Simulation summary

According to r2SCAN, Al and Pd on each other's sites in Heusler Pd2HfAl (Fm-3m) (charge: 0) has an antisite pair formation energy (nearby sites) of 1.24 eV.
According to r2SCAN, Mg6SeS5(111) (C2/m, No. 12) (outermost layer Mg2S2, subsurface Mg2SeS) has a specific surface energy of 0.75 J/m^2.
According to r2SCAN with HSE06 band edges, a N-for-O substitution in Ti2O9P2 (P-1, No. 2) (Wyckoff position 2i (0.1, 0.24, 0.21), at the chemical potential limit that most favours the defect) has a defect formation energy at the valence band maximum (q = +1) of 1.31 eV, a defect formation energy at the valence band maximum (q = 0) of 2.62 eV and a defect formation energy at the valence band maximum (q = -1) of 4.75 eV.
At the r2SCAN level, CuTb2KS4(100) (Cmcm, No. 63) (outermost layer CuTb2KS4, subsurface CuTb2KS4) (remark: 4f levels left out) shows a direction-averaged surface stress (tensile positive) of 0.3 N/m.
According to r2SCAN, Al16Rh7Sc6(100) (Fm-3m, No. 225) (outermost layer 4 Al, subsurface Sc4Rh3) has a vacuum work function of 4.12 eV.
According to r2SCAN, a dilute Sr solute in B20 MnSi (P213) (remark: it replaces Mn; with a chemical potential of -0.6 eV for the replaced atom) has an enthalpy of solution from the pure element of 5.22 eV.
According to HSE06, a pair made of a Mg-for-Si substitution and a B-for-Si substitution in beta-Si3N4 (P6_3/m, No. 176) has an association energy (B_Si^0 + Mg_Si^0 -> (B_Si-Mg_Si)^0, positive = bound) of 0.95 eV, an association energy (B_Si^-1 + Mg_Si^-1 -> (B_Si-Mg_Si)^-2, positive = bound) of 0.15 eV and an association energy (B_Si^-1 + Mg_Si^-2 -> (B_Si-Mg_Si)^-3, positive = bound) of -1.09 eV.
At the HSE06 level, K2SbF5(001) (Cmcm, No. 63) (outermost layer 2 F, subsurface K2SbF, from the bulk band edges) shows a conduction band minimum below the vacuum level of 1.28 eV.